Simulation summary

B in Si(001) at +1.5% strain under Sb at Δμ = −0.46 eV by r2SCAN meta-GGA → surface formation energy 0.761 J/m2, clearing potential Δμ_clear -1.11 eV, distance in μ from phase coexistence 0.63 eV, energy change on segregation 0.0729 eV